Simulation summary

dehydrated amorphous SiO₂ with strained, exposed Si sites and 1.4 free OH/nm², C atom (bonded to 2 H, C and N; one of 2 alike) of intact adsorbed SiMe3(NEt2), coverage 0.69 per nm² by r²SCAN ΔSCF on r²SCAN+rVV10 geometries (remark: its lab check passed, but had no case like this; one small patch, and a learned potential made the glass; the surface is metastable, as it has a lower form) -> core-level C 1s binding energy (from the vacuum level of the adsorbate-free surface, calibrated to one measured line) 291.82 eV